First-principles data

compound; symmetry; method; VRH shear modulus G [GPa]; Young's modulus (Voigt–Reuss–Hill average) [GPa]; elastic stiffness constant C11 [GPa]; elastic stiffness constant C12 [GPa]; elastic stiffness constant C13 [GPa]; elastic stiffness constant C33 [GPa]
Zn2BaSi; R-3m, no. 166; MACE-MPA-0 (machine-learned potential); 18.62; 48.32; 74.06; 29.81; 25.00; 55.50